First-principles data

Sc3Pd2Ga4 (space group #174) by PET-OMAD-S (machine-learned potential) -> V/N 17.0 Å3/atom
Na2Cu2CaBi2 (space group #166) by DFT (PBEsol) -> lowest zone-center optical phonon frequency (negative if imaginary) 44.28 cm^-1
SrNbSb2 (space group #166) by DFT (r2SCAN) -> ρ 6.258 g cm⁻³, mean NN distance 2.963 Å, lattice parameter a 4.100 Å, c 23.19 Å, average nearest-neighbor distance at the 6-coordinate Nb site 2.861 Å
CoRu2Cu (space group #123) by BLYP+SOC -> D(E) averaged from about 0.2 eV below to about 0.2 eV above EF 1.231 states/eV per atom, largest single-site spin moment (m_max) 0.584 μ_B, highest atom-resolved orbital moment mL in absolute value 0.023 μ_B
Ga2Sb2Te5Se (space group P1) by hybrid DFT (HSE06) -> CBM effective mass 0.61 mₑ
Co3Pd2Fe3 (space group #156) by hybrid DFT (HSE06) -> magnetization M 1.95 μB per atom
BaLa2MgS5 (space group #140), -1% uniaxial strain along [110] by hybrid DFT (HSE06) -> calculated direct band gap 2.290 eV
Y2CoNi3Si4 (space group P-4m2), +0.5% biaxial strain in the (100) plane by DFT (PBEsol) -> D(E) averaged from about 0.2 eV below to about 0.2 eV above EF 0.525 states/eV per atom, spin polarisation in the vicinity of the Fermi level 4.25 %, largest single-site spin moment (m_max) 0.413 μ_B, energy relative to the unstrained structure 0.642 meV/atom, mean in-plane stress σ∥ (positive = tensile) 1.512 GPa
γ′-Ni3Al (space group Pm-3m), -2% biaxial strain in the (001) plane by DFT (PBEsol) -> V/N 10.7 Å3/atom
CoPd2PtTe6 (space group #148), at 1 GPa by r2SCAN+rVV10 -> D(E) averaged from about 0.2 eV below to about 0.2 eV above EF 0.453 states/eV per atom
Ru3Co4Sn2 (space group #164) by optB86b-vdW (remark: not the ground state) -> magnetization M 0.31 μB per atom
BaBi2Al2O7 (space group #155), -1% uniaxial strain along [0001] by DFT (r2SCAN) -> calculated energy gap 3.79 eV
ZnCd4S4Se (space group #1) by hybrid DFT (HSE06) -> calculated energy gap 2.12 eV
Ba2UMnS6 (space group #225) by PBEsol+U -> largest single-site spin moment (m_max) 4.198 μ_B
Nb5Mo3 (space group #123) by DFT (PBEsol) -> formation energy from the elements -0.11 eV/atom
C4H6Cl10Ge4 (space group P-1), +0.5% uniaxial strain along [010] by HSE06+D3 -> maximum distance from C to its first-shell neighbors 1.097 Å, average lateral strain -0.451 %
Ce2GeCl2 (space group #164), at 6 GPa by HSE06+D3(BJ) (remark: doubtful) -> calculated energy gap 0.48 eV
SiO2 (space group P21), +4.5% shear strain between [100] and [010] by hybrid DFT (HSE06) -> CBM effective mass 0.56 mₑ [lab value: SiO2 (amorphous): electron mass 0.5 m_e (film, tunnelling effective mass, thermally grown thin oxide, Fowler-Nordheim tunnelling)]
NbMo2Ni (space group #166) by PET-OMat-S (machine-learned potential) -> lowest zone-center optical phonon frequency (negative if imaginary) -31.65 cm^-1
NbGa (space group #62) by DFT (r2SCAN) -> bulk elastic modulus 167 GPa
NiPd5Si3 (space group #119) by r2SCAN-L -> calculated energy gap 0.00 eV
Sr3NiN2O (space group P4/mmm), -0.75% biaxial strain in the (001) plane by hybrid DFT (HSE06) -> calculated energy gap 2.50 eV
MgTiFe4 (space group #216) by EAM (force field) -> arithmetic mean of the Voigt and Reuss shear moduli 74.73 GPa, Young's modulus (Voigt–Reuss–Hill average) 193.6 GPa, elastic tensor component C11 245.5 GPa, elastic tensor component C12 113.8 GPa, elastic tensor component C44 81.30 GPa, isotropic Poisson ratio (VRH) 0.295
KGaGeO4 (space group I-4), -1% uniaxial strain along [110] by DFT (r2SCAN) -> c 22.76 Å, ρ 3.550 g cm⁻³, mean NN distance 1.881 Å, shortest Ge–neighbor distance in the first coordination shell 1.720 Å, maximum distance from Ge to its first-shell neighbors 1.804 Å, average lateral strain 0.366 %
AgIn (space group #99), started as P4mm by DFT (r2SCAN) -> formation energy from the elements 0.02 eV/atom
Ti5Ta (space group #189) by hybrid DFT (HSE06) (remark: without LO-TO splitting) -> maximum zone-center phonon frequency (no LO-TO splitting) 297 cm^-1
Cu2SnS3 (space group P-3m1), on the lattice of Cd2SnS3 by DFT (PBEsol) -> calculated energy gap 0.00 eV
BaLaTi2O6 (space group #123) by DFT (PBEsol) -> formation energy from the elements -3.35 eV/atom
ScAgS2O8 (space group #12) by hybrid DFT (HSE06) -> calculated energy gap 5.22 eV
β-HgS by AM05 -> reflectivity R(λ = 589 nm) 30.01 %, index of refraction at 589 nm 3.139, k (589 nm) 0.899, index of refraction at 193 nm 2.073, k (193 nm) 1.175 [lab value: refractive index 3.37 (at 589 nm, cation coordination 4, mean if anisotropic)]
Li2PbF6 (space group R3) by TASK -> CBM effective mass 1.79 mₑ
Mn3Co5Pd2 (space group P3m1) by DFT (PBEsol) -> D(E) averaged from about 0.2 eV below to about 0.2 eV above EF 1.296 states/eV per atom, spin polarisation in the vicinity of the Fermi level -4.33 %, largest single-site spin moment (m_max) 1.807 μ_B